1. lead zirconium tin oxide Pb2ZrSnO6 in P4mm, -3.6% uniaxial strain along [001]: DFT-PBEsol mean transverse strain 0.955 %
2. wurtzite BeO in P63mc, +2% uniaxial strain along [11-20]: DFT-PBEsol mean transverse strain -0.407 %
3. molybdenum vanadium sulfide MoVS4 in P-3m1, +1% uniaxial strain along [1-100]: PBE+D3(BJ) mean transverse strain -0.188 %
4. ordered Cd0.5Zn0.5MnTe2 in R3m, +0.8% uniaxial strain along [11-20]: DFT-PBE mean transverse strain -0.268 %